DFT results

| formula | theory | remark | mass density [g/cm^3] | modulus of elasticity in tension [GPa] | mean cation coordination number | mean nearest-neighbour bond distance [Å] | E_form [eV/atom] |
|---|---|---|---|---|---|---|---|
| amorphous La72Sr28 oxide | r2SCAN+rVV10 | a learned potential made the glass | 5.685 | 67.7 | 5.90 | 2.460 | -3.45 |
| Y22.2Hf14.8O63 glass | r2SCAN+rVV10 | a learned potential made the glass | 6.962 | 141 | 6.38 | 2.223 | -3.82 |
| amorphous Zr oxynitride with 49% N | r2SCAN+rVV10 | a learned potential made the glass | 5.613 | 155 | 6.06 | 2.166 | -2.64 |
| (Hf0.72Zr0.21Si0.07)O2 glass | r2SCAN+rVV10 | a learned potential made the glass | 8.084 | 140 | 6.25 | 2.088 | -3.65 |